Simulation summary

gaseous AsCl2(hmds), name: (bis(trimethylsilyl)amino)dichloroarsine by ωB97M-V//ωB97X-D3(BJ) → cation relaxation energy (E_relaxed − E_neutral geometry) -0.60 eV